Computed values

Y3Sc4S8 [C2/m] was studied in r²SCAN, where its unscreened plasma energy of free electrons equals 4.32 eV, its lowest plasmon equals 2.17 eV, its width of clear window above plasmon equals 0.00 eV, its plasmonic quality −ε1/ε2 at 633 nm equals 0.91, its sunlight absorbed by an opaque piece equals 44 % and its daylight through a 10 nm film equals 86 %.